We ran SevenNet-l3i5 (machine-learned potential) on the Li2ZnSi(110) surface (F-43m) (8.5 Å film) and found that its surface energy is 0.42 J/m2.

When the LaAu4(001) surface (I4/mmm) (7.2 Å film) is calculated with DFT-r2SCAN, the work function is 3.73 eV.

We ran DFT (LDA) on Pb substituting for Si in Pd5Si (Cmcm) (1 in 6) and found that its density of states within about 0.4 eV of the Fermi level is 0.755 states/eV per atom.

We ran DFT-r2SCAN on a neutral Se vacancy (site 1 of 2) in Pb7Se4Te3 (Immm) (28-atom cell, from the pure elements) and found that its defect formation energy is 2.65 eV.